First-principles data

## In0.25Al0.125Ga0.625As–Al0.875Ga0.125As0.75Sb0.25 heterointerface on a (001) GaAs substrate
HSE06 with spin–orbit coupling results
electron barrier from the first layer into the second: 0.206 eV
hole barrier from the first layer into the second: 0.0522 eV
calculated first layer's gap: 1.16 eV
calculated second layer's gap: 1.41 eV

## R3m BaTiO3 (11-20)/P41212 SiO2 (100) junction
r2SCAN+rVV10 results
shortest distance across: 1.61 Å

## F-43m NbRuSb (110)/F-43m SiGe (110) junction
r2SCAN+rVV10 results
work of separation: 2.40 J/m²
shortest distance across: 2.52 Å
interface dipole: -1.03 eV

## Im-3m Mo (110)/F-43m BN (110) junction
r2SCAN+rVV10 results
shortest distance across: 2.10 Å
interface dipole: -0.393 eV

## Pt3Si/Ge (110) metal-semiconductor junction
r²SCAN results
interface energy: 0.0796 J/m²

## Zn0.625Cd0.375Se0.875Te0.125–MgSe heterointerface on a (001) InP substrate
HSE06 with spin–orbit coupling results
electron barrier from the first layer into the second: 0.808 eV
hole barrier from the first layer into the second: 1.11 eV
calculated first layer's gap: 1.61 eV
calculated second layer's gap: 3.52 eV

## CdTe/Zn0.375Mg0.625Te on Zn0.375Mg0.625Te(001)
HSE06 with spin–orbit coupling results
electron barrier from the first layer into the second: 0.746 eV
hole barrier from the first layer into the second: 0.519 eV
calculated first layer's gap: 1.22 eV
calculated second layer's gap: 2.49 eV

## Yb/AlGaAs2 (001) metal-semiconductor junction
r²SCAN results
interface energy: -2.47 J/m²